First-principles data

* Ru(CO)<sub>4</sub>* on Ru(0001): detailed balance with unit sticking on r2SCAN+rVV10//rev-vdW-DF2 (remark: the same calculation in rev-vdW-DF2 missed its lab check on binding energies; some starts fell apart, so it may be short-lived) log10 of the rate constant for desorption in s⁻¹ at 200 °C -32.2, log10 of the rate constant for desorption in s⁻¹ at 300 °C -23.2, log10 of the rate constant for desorption in s⁻¹ at 400 °C -16.9
* the gas-phase dissociative electron attachment e⁻ + TaCl2(NH2) → TaCl2 + NH2⁻: r2SCAN-D4//ωB97X-D3(BJ) (remark: not checked against measurements; a ground state's spin is unsure) 0 K thermochemical threshold energy 3.85 eV